DFT results

SrPd₆Sn₄ (P6̄m2) by PBEsol -> bulk modulus 121 GPa
Sr₄As₂O (I4/mmm) by PBEsol -> bulk modulus 51 GPa
TaV₂C (P4/nmm) by PBEsol -> bulk modulus 245 GPa
MnSnF4 (P-1) by r2SCAN+U -> bulk modulus 25 GPa
Sr₂CuO₂Cl (R3̄m) by r2SCAN -> bulk modulus 56 GPa
GdNiAl₂ (Cmcm) by r2SCAN -> bulk modulus 92 GPa
Ti₈C₃N₄ (C2/m) by r2SCAN -> bulk modulus 253 GPa
CaInN (P4/nmm) by r2SCAN+rVV10 -> bulk modulus 80 GPa
Ca₃Al₂Sb₄ (Pnnm) by r2SCAN -> bulk modulus 42 GPa
SiSe (P2₁/c) by r2SCAN -> bulk modulus 20 GPa
La₃ScSe₆ (R3̄) by r2SCAN+rVV10 -> bulk modulus 54 GPa
LiGaMo₂O₈ (P1̄) by r2SCAN -> bulk modulus 61 GPa
Sr₃Ir₂O₉ (R3̄c) by r2SCAN -> bulk modulus 91 GPa
Rb5Bi2Sb2 (C2/m) by r2SCAN+rVV10 -> bulk modulus 15 GPa
Pr₂Co₁₅Al₂ (R3̄m) by r2SCAN -> bulk modulus 143 GPa
Sr₄GeAs₄ (P4̄3n) by r2SCAN+rVV10 -> bulk modulus 48 GPa
Cs2Hf(BO3)2 (R-3m) by r2SCAN -> bulk modulus 45 GPa
ThPd (Cmcm) by r2SCAN -> bulk modulus 104 GPa
HfSe5 (Cmcm) by r2SCAN -> bulk modulus 22 GPa
CeIrPt₂B (P4mm) by r2SCAN -> bulk modulus 206 GPa
rock-salt LaP (Fm-3m) by r2SCAN+rVV10 -> bulk modulus 78 GPa; vs measured: bulk modulus 67 GPa
Cr₃Mn₈Si₈ (Pnma) by r2SCAN -> bulk modulus 133 GPa
RbGdSe2 (R-3m) by r2SCAN -> bulk modulus 38 GPa
Fe₁₃Co₃ (P4/mmm) by r2SCAN -> bulk modulus 193 GPa